GFN1-xTB (tight binding) predicts that Ga2PAs (R-3m) (lattice fixed to that of Al2PAs) has a polycrystalline shear modulus in the Voigt-Reuss-Hill approximation of 38.84 GPa, a modulus of elasticity (Hill average) of 105.5 GPa, an elastic constant C11 of 175.1 GPa, an elastic constant C12 of 92.37 GPa, an elastic constant C13 of 106.2 GPa and an elastic constant C33 of 157.3 GPa.
DFT (PBEsol) gives zircon-type LuVO4 (I41/amd) (at 9 GPa) a polycrystalline shear modulus in the Voigt-Reuss-Hill approximation of 57.36 GPa, a modulus of elasticity (Hill average) of 156.4 GPa, an elastic constant C11 of 341.8 GPa, an elastic constant C12 of 89.18 GPa and an elastic constant C13 of 121.2 GPa.
PET-OMat-S (machine-learned potential) gives InScN2 (R3m) a polycrystalline shear modulus in the Voigt-Reuss-Hill approximation of 47.52 GPa, a modulus of elasticity (Hill average) of 126.8 GPa, an elastic constant C11 of 212.2 GPa, an elastic constant C12 of 97.20 GPa, an elastic constant C13 of 78.01 GPa and an elastic constant C33 of 213.3 GPa.
DFT (PBEsol) gives Ga2AlN3 (gallium aluminum nitride) (I-4m2) a polycrystalline shear modulus in the Voigt-Reuss-Hill approximation of 110.1 GPa, a modulus of elasticity (Hill average) of 277.5 GPa, an elastic constant C11 of 376.9 GPa, an elastic constant C12 of 53.59 GPa and an elastic constant C13 of 151.3 GPa.
DFT (PBEsol) predicts that rock-salt BaSe (Fm-3m) ((001) biaxial strain, ε = -0.5%) has a polycrystalline shear modulus in the Voigt-Reuss-Hill approximation of 23.13 GPa, a modulus of elasticity (Hill average) of 58.63 GPa, an E(ε) − E(0) of 0.688 meV atom⁻¹, a mean in-plane stress (negative in compression) of -0.535 GPa and a Poisson's ratio from the Hill-averaged bulk and shear moduli of 0.267.
DFT (PBEsol) predicts that Hf3ZrN4 (hafnium zirconium nitride) (P-6m2) has a polycrystalline shear modulus in the Voigt-Reuss-Hill approximation of 173.7 GPa, a modulus of elasticity (Hill average) of 430.5 GPa, an elastic constant C11 of 539.3 GPa, an elastic constant C12 of 148.6 GPa, an elastic constant C13 of 134.8 GPa and an elastic constant C33 of 565.3 GPa.
DFT (PBEsol) predicts that ZnSiN2 (R-3m) (+1.5% [1-100] uniaxial strain) has a polycrystalline shear modulus in the Voigt-Reuss-Hill approximation of 122.5 GPa, a modulus of elasticity (Hill average) of 314.5 GPa, an E(ε) − E(0) of 2.479 meV atom⁻¹, a σ (uniaxial, tension positive) of 6.707 GPa and a Poisson's ratio from the Hill-averaged bulk and shear moduli of 0.284.
DFT (PBEsol) predicts that Na2O (sodium oxide) (Fm-3m) has a polycrystalline shear modulus in the Voigt-Reuss-Hill approximation of 32.10 GPa, a modulus of elasticity (Hill average) of 78.92 GPa, an elastic constant C11 of 107.8 GPa, an elastic constant C12 of 18.94 GPa and an elastic constant C44 of 25.76 GPa.
DFT (PBEsol) gives antifluorite K2Te a polycrystalline shear modulus in the Voigt-Reuss-Hill approximation of 6.96 GPa, a modulus of elasticity (Hill average) of 17.99 GPa, an elastic constant C11 of 24.19 GPa, an elastic constant C12 of 9.49 GPa and an elastic constant C44 of 6.72 GPa.
PET-OMAD-S (machine-learned potential) gives delafossite CuGaO2 (at 10 GPa) a polycrystalline shear modulus in the Voigt-Reuss-Hill approximation of 52.87 GPa, a modulus of elasticity (Hill average) of 146.1 GPa, an elastic constant C11 of 286.2 GPa, an elastic constant C12 of 118.5 GPa, an elastic constant C13 of 139.3 GPa and an elastic constant C33 of 589.8 GPa.
r2SCAN meta-GGA predicts that B2 CsBr has a polycrystalline shear modulus in the Voigt-Reuss-Hill approximation of 9.50 GPa, a modulus of elasticity (Hill average) of 23.71 GPa, an elastic constant C11 of 30.73 GPa, an elastic constant C12 of 8.10 GPa and an elastic constant C44 of 8.46 GPa. When it is measured, the shear modulus is 8.8 GPa (cubic, polycrystal, 293 K), the Young's modulus is 23 GPa (cubic, polycrystal, 293 K), the C11 is 30.7 GPa, the C12 is 7.8 GPa (single crystal, 298 K, adiabatic) and the C44 is 7.2 GPa (CsCl type).
DFT (PBEsol) gives zinc-blende ZnO a polycrystalline shear modulus in the Voigt-Reuss-Hill approximation of 38.80 GPa, a modulus of elasticity (Hill average) of 106.8 GPa, an elastic constant C11 of 169.2 GPa, an elastic constant C12 of 132.4 GPa, an elastic constant C44 of 63.60 GPa and a highest Γ-point phonon frequency of the simulation cell of 528.9 cm⁻¹. Experimentally, ZnO (P63mc) has a shear modulus of 47 GPa and a Young's modulus of 123 GPa (298 K, isotropic average from single-crystal elastic constants).
DFT-LDA gives Hg2SSe (P3m1) a polycrystalline shear modulus in the Voigt-Reuss-Hill approximation of 14.92 GPa, a modulus of elasticity (Hill average) of 41.41 GPa, an elastic constant C11 of 82.24 GPa, an elastic constant C12 of 54.20 GPa, an elastic constant C13 of 45.97 GPa and an elastic constant C33 of 95.83 GPa.
SevenNet-l3i5 (machine-learned potential) predicts that Hf2AlNbN4 (hafnium aluminum niobium nitride) (I-4m2) has a polycrystalline shear modulus in the Voigt-Reuss-Hill approximation of 86.22 GPa, a modulus of elasticity (Hill average) of 233.7 GPa, an elastic constant C11 of 462.5 GPa, an elastic constant C12 of 170.8 GPa, an elastic constant C13 of 158.5 GPa and an elastic constant C33 of 527.2 GPa.
PET-OMAD-S (machine-learned potential) predicts that TiTaAg2 (P-6m2) has a polycrystalline shear modulus in the Voigt-Reuss-Hill approximation of 39.62 GPa, a modulus of elasticity (Hill average) of 108.4 GPa, an elastic constant C11 of 207.7 GPa, an elastic constant C12 of 154.1 GPa, an elastic constant C13 of 66.78 GPa and an elastic constant C33 of 248.6 GPa.
PET-OMAD-S (machine-learned potential) gives hcp Lu a polycrystalline shear modulus in the Voigt-Reuss-Hill approximation of 27.16 GPa, a modulus of elasticity (Hill average) of 68.44 GPa, an elastic constant C11 of 88.36 GPa, an elastic constant C12 of 31.78 GPa, an elastic constant C13 of 22.33 GPa and an elastic constant C33 of 98.36 GPa. Experiment gives Lu (P63/mmc) a shear modulus of 27.2 GPa (hcp), a Young's modulus of 68.6 GPa, a C11 of 86.23 GPa (hcp, single crystal, 300 K, adiabatic), a C12 of 32 GPa (hcp, single crystal, 300 K), a C13 of 28 GPa (hcp, single crystal, 300 K, adiabatic) and a C33 of 80.9 GPa (single crystal).